DFT results

The initial uptake of MoF6 with no inhibitor on TiN(111), with a full layer of NH in the places of the next N versus amorphous Si3N4 with 4.3 NH2 and 4.3 NH per nm² (precursor pressure of 10 Pa) was studied in transition-state theory on rev-vdW-DF2//r2SCAN+rVV10 (no better than guessing on published processes) (remark: this method missed its lab check on sticking probabilities; first steps on ideal surfaces, not a film's selectivity; one patch of a glass that a learned potential made; the slab has a lower form; this approach missed its lab check on selectivity; uptake on NH-covered TiN may be too high), where its log10 of the adsorption rate ratio NH-covered TiN/Si$_{3}$N$_{4}$ at 550 °C equals -1.7.